HSE06 (partly with r²SCAN force constants) + T-matrix predicts that a Mg interstitial in boron nitride [F$\bar{4}$3m] (net charge +2 e) (remark: not checked against measurements; the defect's scattering is probably a little low; a charged defect's resonance can depend on the cell's size; from a small supercell, whose images affect the defect strongly) has a first (lowest) phonon-scattering resonance frequency, from phase shifts, whether sharp or broad of 9.8 THz.